Crystal & System & Functional & Mean distance to the nearest neighbour [Å] & Distance between the film's outermost nuclei [Å] & Shortest distance between two atoms [Å] \\
\hline
high-temperature clinoenstatite (magnesium metasilicate) & (001) surface plane, 9.8 Å slab & r2SCAN meta-GGA & 1.679 & 8.318 & 1.548 \\